Compound  Space group  System  Functional  Remark  Result
TaSi2  P6222  N trapped at a vacancy of Ta, N next to 4 Si, including the vacancy's formation, N taken from N2 gas, removed Ta referred to the pure element  r2SCAN+rVV10 on rescaled r2SCAN geometries  not checked against measurements  heat of solution without zero-point correction 4.11 eV; zero-point-corrected dissolution energy (zero-point term from r²SCAN) 4.13 eV
Mo(PhEt)2 adsorbed on Mo(111)  -  PhEt: ethylbenzene  r2SCAN+rVV10//rev-vdW-DF2  the same calculation in rev-vdW-DF2 missed its lab check on binding energies; an adsorbate's ring lies on the surface, and has nearly left its metal; some starts fell apart, so it may be short-lived  G_ads (harmonic), 10 Pa, 200 °C -1.76 eV; G_ads (harmonic), 10 Pa, 300 °C -1.47 eV; G_ads (harmonic), 10 Pa, 400 °C -1.19 eV
sinoite (disilicon dinitride oxide)  -  (F(O)–P(Si)) defect complex, charge +1, spin 1/2, about C1 symmetry, nucleus: F with 1 Si at 1.60 Å, part of the defect, 2.86 Å from the atom with the most spin  HSE06  in a test radical the isotropic part was over 25% off the all-electron value  isotropic part of the fluorine-19 hyperfine coupling 3.38 MHz; ¹⁹F axial hyperfine parameter (A∥ − a_iso)/2 1.15 MHz
Cl adsorbed on clean diamond C(100)-2×1 with unbuckled dimers, 7.9 atoms/nm²  -  removal of one surface atom as CCl2(g), surface unit cell of 1.01 nm²  HSE06//r2SCAN+rVV10  not checked against measurements; an upper bound; r2SCAN+rVV10's magnetism here may be an artefact  lowest-energy removal cost among the sites examined, any ligands taken off the surface 8.19 eV
interstitial F in a stack of amorphous HfO2 sandwiched between TiN(001) electrodes  -  at a depth of 2.2 Å into the electrode from interface 1, 8.6×10¹³ cm⁻²  PBEsol  one site in one model; the defect moves or rebonds away from this site; only metastable here; not checked against measurements  defect formation energy at the electrode Fermi level, referenced to F2 molecules 1.50 eV
a 6-atom Ag cluster on β-Si3N4(10-10) with 4.5 NH2 and 4.5 NH per nm²  -  lowest heaped or upright form  r2SCAN+rVV10  may include a change of the surface itself  minimum Ag-Ag interatomic distance in the cluster 2.56 Å; distance to the nearest surface N atom 2.30 Å; net atomic charge summed over the cluster, Bader method -0.16 e; net Hirshfeld spin moment of the cluster 0.0 Bohr magnetons; adhesion energy from a single-point free-cluster reference at the supported geometry (positive if bound) 4.50 eV
clean (100) surface of copper  -  band of the symmetric C-H stretch of CH3 bonded to Si (3 modes per cell) at the reacting site after the step SiMe3(NMe2) → SiMe3* + NMe2*, 1.0 nm² supercell  PBEsol  such values missed their lab check in r2SCAN+rVV10; the product may have lower forms  intensity-weighted ⟨ν̃_harm⟩ 2910 cm⁻¹
zinc(II) oxide  -  (Na(Zn)–Na(Zn)) defect complex, ground-state structure at each charge state q  HSE06  not checked against measurements  formation energy change ΔE_form at the VBM for defect charge -1 and a -1.5% hydrostatic change in cell volume 160 meV; formation energy change ΔE_form at the VBM for defect charge -1 and a +1.5% hydrostatic change in cell volume -166 meV; strain-induced shift in formation energy under -2% in-plane biaxial strain on (001), q = -1, EF = E_VBM 241 meV; strain-induced shift in formation energy under +2% in-plane biaxial strain on (001), q = -1, EF = E_VBM -326 meV; ΔE_form (-1% strain, uniaxial stress ∥ [100], q = -1, EF at VBM, most stable orientation) 20 meV; ΔE_form (+1% strain, uniaxial stress ∥ [100], q = -1, EF at VBM, most stable orientation) -61 meV
SiClF* ⟶ SiCl* + F* on the Si-terminated ZrSi2(021) surface (c < a < b)  -  -  rev-vdW-DF2  this method missed its lab check  intrinsic activation energy of the surface step, from the adsorbed reactant 0.58 eV
Mn diffusion along the coherent interface of Cu(111) with two sheets of h-BN  -  1:1 supercell match, relative rotation 0°, with the strain (0.7% and 0.7%) applied to BN  r2SCAN+rVV10  the same calculation in r2SCAN missed its lab check; an idealized interface  Em(Mn_Cu–V_Cu) along [-101] 0.69 eV; Em(Mn_Cu–V_Cu) along [1-21] 0.69 eV; activation energy for migration of the Mn interstitial or interstitialcy along [-101] 0.48 eV; activation energy for migration of the Mn interstitial or interstitialcy along [1-21] 0.48 eV
amorphous oxide with a metal composition of In:Ga:Zn = 1:2:1  -  O atom (of those within 4 Å) whose 1s level changes most at an O vacancy (charge +2)  LAK with a full core hole on r2SCAN geometries  such values missed their lab check; a learned potential made the glass; some sites aren't minima in HSE06; some sites include a lasting rearrangement of the glass  site-averaged oxygen K-edge X-ray absorption centroid shift (34 sites, each referenced to the same atom without the defect) -0.14 eV; change in centroid energy of an atom's O K-edge absorption on introducing the defect, lowest of 34 sites -0.65 eV; shift in the center of gravity of the O K-edge absorption spectrum relative to the same atom in the defect-free structure, highest value among 34 sites 0.82 eV; 1σ spread in the O K-edge centroid shift across 34 sites 0.30 eV; O K-edge XAS center-of-mass shift vs. the same atom with no defect (avg. of the 6 sites with 2 O–Ga and 1 O–Zn bonds) -0.09 eV; O K-edge XAS center-of-mass shift vs. the same atom with no defect (avg. of the 3 sites with 2 O–Ga and 2 O–Zn bonds) -0.40 eV
clean (110) surface of tungsten  -  C atom (in CO; bonded to O, and to 2 W of the surface) of the adsorbed product of the step Co(C5H5)(CO)* → Co(C5H5)* + CO* (earlier: CoCp(CO)2 dissociates at its bond to CO), surface coverage 0.88 nm⁻²  r2SCAN+rVV10  the product may have lower forms  r(C-O) 1.21 Å; distance from C to the nearest surface W atom 1.98 Å; length of the longest bond from carbon to surface tungsten 2.26 Å; perpendicular height above the outermost heavy atom of the adsorbate-free substrate 1.6 Å
cubic yttrium(III) oxide  Ia-3, cubic  Sn(Y) center, at the Y site with 6 O neighbors (average distance 2.28 Å), spin moment 0 μB in the -1 charge state and 1 μB in the -2 charge state  HSE06  one charge is never the lowest (negative U); from an extrapolated curve; such values missed their lab check  reorganization energy in charge state -2, from the optimized geometry of charge state -1 1.19 eV; S (q = -2, from the q = -1 geometry) 56
a-Ga-Zn-O (cation ratio Ga:Zn = 2:1)  -  Zn atom (bonded to 4 O; 3.74 Å from the defect) at interstitial H (charge -1; as H on metal; nearest metals Ga at 1.6 Å, Ga at 2.5 Å, Ga at 2.9 Å, Ga at 3.0 Å and Ga at 3.2 Å)  LAK on r2SCAN geometries  such values missed their lab check; a learned potential made the glass; usually not the lowest form at this charge  zinc-67 quadrupolar coupling C_Q 29.0 MHz
hydroxylated α-Al2O3 (0001) facet with bridge-bonded OH at a surface concentration of 15.3/nm²  -  Cl atom (in Cl3Ga; bonded to Ga; accepting an H bond from O; one of 6 alike) of reacted Ga2Cl6 (split into 2 × Cl3Ga (on O)), surface coverage 0.73 nm⁻²  r2SCAN on r2SCAN+rVV10 geometries  other products may be lower  Bader effective charge of chlorine in the ground state -0.58 e; Bader charge of Cl with the core hole (hole charge included) 0.11 e; Bader electrons gained by the adsorbate upon core-hole creation (overestimates the charge transfer) 0.14; spread of initial-state Cl 2p3/2 binding-energy shifts over like sites (maximum minus minimum) 0.25 eV
AgBiP2Se6 monolayer isostructural with monolayer CuInP2S6  -  uniform P reversal, clamped lattice  PBEsol  not checked against measurements  Eb for polarization reversal 42.31 meV per 10-atom cell
monoclinic ZrO2  P21/c  Ga on Zr's site next to Ta on Zr's site, charge +1, spin 1/2, about C1 symmetry, nucleus: Zr with 7 O at 2.04 to 2.30 Å, 2.3 Å from the atom with the most spin  r2SCAN on HSE06 geometries  a lower, rearranged state exists  quadrupole interaction constant eQV_zz/h for zirconium-91 -27.7 MHz; spin density integrated over the atom's Voronoi cell -0.012 electrons
a shorted capacitor of wurtzite Al0.67Sc0.33N (0001) between Mo(110) electrodes  -  8 cation planes thick, ordered alloy with zigzag chains of the rarer cation, bcc Mo strained to fit the film, abrupt single-domain model, with 1/3 N added for each outermost cation at its top interface, polarized toward the top interface, at the interface that the polarization points toward  r2SCAN+rVV10  not checked against measurements  distance along the interface normal from the film's last cations to the 1st electrode layer 2.90 Å; intralayer buckling of the electrode's 1st layer 0.33 Å; areal Bader charge density of the nearer half of the electrode 1.36 e/nm²; average net Bader charge of the outermost N in the film -2.04 e; largest outward offset of the film's N from its terminal cation layer 1.74 Å
Si(111) terminated with one F per outermost Si atom  -  removal of one surface atom as SiF(g), surface unit cell of 1.15 nm²  HSE06//r2SCAN+rVV10  not checked against measurements; an upper bound  lowest-energy removal cost among the sites examined, any ligands taken off the surface 6.03 eV
zircon-type hafnium orthosilicate  -  Ni(Hf) center, charge -2, spin 1, about C2v symmetry, nucleus: Ni with 6 O at 2.07 to 2.20 Å, part of the defect and with the most spin  HSE06  transition-metal guests' couplings missed their lab check; much of the isotropic part may be the PAW potential's error; the orbital term is left out, and may be large  smallest-magnitude principal value of the ⁶¹Ni hyperfine tensor 61.8 MHz; ⁶¹Ni A-tensor principal value (middle by magnitude) 69.5 MHz; largest-magnitude principal value of the ⁶¹Ni hyperfine tensor 80.4 MHz; core-polarisation contribution to a_iso(⁶¹Ni) 90.9 MHz
amorphous In-Ga-Zn oxide (In:Ga:Zn = 1:1:4)  -  O atom (bonded to 1 Ga and 3 Zn at 1.83 to 2.39 Å), defect-free, quenched sample 5  LAK on r2SCAN geometries  such values missed their lab check; a learned potential made the glass; the sign means little, as η is near 1  nuclear quadrupole coupling constant C_Q of ¹⁷O -3.38 MHz
a shorted capacitor of wurtzite Ga0.67Sc0.33N (0001) between Zr-ended ZrB2(0001) electrodes  -  8 cation planes thick, ordered alloy with zigzag chains of the rarer cation, AlB2-type ZrB2 strained to fit the film, single domain  PBEsol with a finer k-mesh on r2SCAN+rVV10 geometries  the same calculation in r2SCAN+rVV10 missed its lab check; an interface reacted; carriers spilled into the film in r2SCAN+rVV10, so barriers and fields reflect a pinned band edge, not the interface; includes any change in the interface's bonding  electron barrier with polarization pointing away from the electrode minus that with it pointing toward the electrode -1.60 eV
amorphous HfO2 on monolayer WSe2  -  Hf atom (bonded to 4 O at 1.94 to 2.01 Å and 1 Se at 3.15 Å; 4.6 Å from the defect's centre; 1.4 Å into the amorphous HfO2 from the interface) at an O vacancy with added H (charge +3; 0.9 Å into the amorphous HfO2 from the interface) in a stack  HSE06 on HSE06+D3(BJ) geometries  one small model of the interface; includes a wider rearrangement of the stack; an unsure alignment; atoms move off their sites; the passivant doesn't stay bonded at the defect  q_IAO(Hf) in the ground state 1.51 e
W interstitial defect in hydrogenated a-C with 36 at.% H  -  q = +1, average of the lowest-energy sites of the cells  r2SCAN  this method missed its lab check; the glass is a bond-switching model  separation of the tungsten atom from its closest neighbor 2.08 Å